First-principles data

Within DFT (PBEsol), Hg$_{3}$S$_{2}$Se (space group Cm) is found to have a ΔH$_{f}$ of -0.17 eV per atom.

Within DFT (PBE), ordered W$_{0.5}$Mo$_{0.5}$N (space group P-3m1) (remark: doubtful: it includes the strain energy of another functional's geometry) is found to have a ΔH$_{f}$ of -0.30 eV per atom.

Within SevenNet-l3i5 (machine-learned potential), α-SnO (remark: doubtful: it includes the strain energy of another functional's geometry) is found to have a ΔH$_{f}$ of -1.28 eV per atom. In experiments on it, the formation enthalpy is -285.8 kJ/mol, or -1.481 eV/atom (298 K).

MnNbSb2 (space group P-3m1) was studied in DFT (PBE), where its ΔH$_{f}$ equals -0.06 eV per atom.

SnPt2S6 (space group P-3m1) was studied in PBE+D3(BJ), where its ΔH$_{f}$ equals -0.49 eV per atom.

In5AlN3Sb3 (space group Pm) was studied in DFT (PBE), where its ΔH$_{f}$ equals 0.09 eV per atom.

SrZrO2Se (space group P4/mmm) was studied in DFT (PBEsol), where its ΔH$_{f}$ equals -2.60 eV per atom.

Ru$_{4}$GePb (space group P-6) was studied in DFT (PBE), where its ΔH$_{f}$ equals 0.45 eV per atom.

Within AM05, SnSb$_{2}$S$_{2}$Te$_{2}$ (space group I-4m2) is found to have a ΔH$_{f}$ of -0.07 eV per atom.

Within PET-OMat-S (machine-learned potential), InGa$_{2}$NAs$_{2}$ (space group P3m1) is found to have a ΔH$_{f}$ of 0.01 eV per atom.

Within SevenNet-0+D3(BJ) (machine-learned potential), HgZn$_{5}$S$_{4}$Se$_{2}$ (space group Cm) is found to have a ΔH$_{f}$ of -0.68 eV per atom.

A sheet of TiSnS2Se2 was studied in DFT (r2SCAN), where its ΔH$_{f}$ equals -0.85 eV per atom.

In$_{3}$PAsSb (space group Imm2) was studied in DFT (PBE), where its ΔH$_{f}$ equals -0.17 eV per atom.

the titanium tin selenide TiSnSe$_{4}$ (space group Cmmm) was studied in PET-OMat-S (machine-learned potential), where its ΔH$_{f}$ equals -0.55 eV per atom.

the gallium yttrium antimonide Ga$_{3}$Y$_{2}$Sb$_{5}$ (space group Imm2) was studied in vdW-DF-C09 (remark: doubtful: it includes the strain energy of another functional's geometry), where its ΔH$_{f}$ equals -0.22 eV per atom.

ordered AlIn$_{0.5}$Ga$_{0.5}$Se$_{3}$ (space group P-6m2) was studied in MACE-MPA-0+D3(BJ) (machine-learned potential), where its ΔH$_{f}$ equals -0.43 eV per atom.

intermetallic WCo$_{3}$PtFe$_{3}$ (space group P-4m2) was studied in DFT (r2SCAN) (remark: doubtful: it includes the strain energy of another functional's geometry), where its ΔH$_{f}$ equals 0.08 eV per atom.

Within optB88-vdW, Ta4VC5 (space group R-3m) (remark: doubtful: it includes the strain energy of another functional's geometry) is found to have a ΔH$_{f}$ of -0.68 eV per atom.

HgMnAl4Se8 (space group F-43m) was studied in DFT (PBEsol) (remark: not the ground state), where its ΔH$_{f}$ equals -0.68 eV per atom.

Within SCAN, an ultrathin sheet of YGe$_{2}$SbS$_{5}$ (remark: doubtful: it includes the strain energy of another functional's geometry) is found to have a ΔH$_{f}$ of -0.78 eV per atom.

Within WC, InCu3O2 (space group Pmma) (remark: doubtful: it includes the strain energy of another functional's geometry) is found to have a ΔH$_{f}$ of -0.38 eV per atom.

ordered Sn$_{0.25}$Si$_{0.75}$O$_{2}$ (space group R3m) was studied in DFT (PBEsol) (remark: doubtful: it includes the strain energy of another functional's geometry), where its ΔH$_{f}$ equals -2.41 eV per atom.

Within SevenNet-0+D3(BJ) (machine-learned potential), CsSnI2Br (space group Imma) (Imma order) is found to have a ΔH$_{f}$ of -1.32 eV per atom.

Within DFT (r2SCAN), ordered Mg$_{0.5}$Zn$_{0.5}$Se (space group R3m) (remark: doubtful: it includes the strain energy of another functional's geometry) is found to have a ΔH$_{f}$ of -1.13 eV per atom.